First-principles data

CdTe in Pmmn by DD-RSH-CAM -> calculated smallest direct gap 1.835 eV; vs experiment: CdTe (zincblende, F-43m): band gap = 1.4 eV
CoCu8 in I4/mmm by hybrid DFT (HSE06) -> volume 12 Å³/atom
Sr2AuO2F in R-3m by DFT-PBEsol -> energy of formation -2.4 eV/atom
Rb2MgI3Cl in Immm by DFT (LDA) (remark: doubtful) -> hole mass (harmonic mean over directions) 1.056 m_e
CdZn3Te4 in P-4m2, +0.8% (001) biaxial strain by DFT-PBEsol -> volume 30 Å³/atom
half-Heusler LiCaP in F-43m by DFT-PBEsol -> energy of formation -1.0 eV/atom
Nb2Ru6B in Fm-3m by SevenNet-0 (machine-learned potential) -> shear modulus (Hill average) 38.77 GPa, Young's modulus (Hill average) 110.3 GPa, elastic constant C11 301.4 GPa, elastic constant C12 203.2 GPa, elastic constant C44 33.08 GPa, Poisson's ratio (Hill average) 0.422
Sc2AlN3 in I4/mmm, [001] axis strained uniaxially by +2.25% by PET-MAD-S 1.6 (machine-learned potential) -> energy relative to the unstrained cell 5.154 meV/atom, uniaxial stress, positive in tension 6.736 GPa
Al3P2Sb in I-4m2, +1% uniaxial strain along [001] by SCAN0 -> calculated band gap 2.4 eV
Rh3Zn in Pm-3m by DFT (r2SCAN) -> volume 14 Å³/atom
Zr2CuAl2 in P4/mbm by PET-OMat-S (machine-learned potential) -> energy of formation -0.4 eV/atom
4H-Ag, uniaxially strained by +2.4% along [11-20], zero transverse strain by EAM (force field) (remark: without LO-TO splitting) -> top optical phonon 164 cm-1
Mg2PtZn in P63/mmc by SevenNet-0 (machine-learned potential) -> lowest optical phonon at the zone centre (negative if imaginary) 50.32 cm⁻¹
NbAl in P21/m by r2SCAN+rVV10+SOC -> density of states within about 0.2 eV of the Fermi level 0.496 states/eV per atom, mean Fermi velocity 4.485 10⁵ m/s
HP-Bi2O3 by DFT (r2SCAN) (remark: without LO-TO splitting) -> top optical phonon 566 cm-1
MgLa2 in I4/mmm by hybrid DFT (HSE06) -> calculated band gap 0.0 eV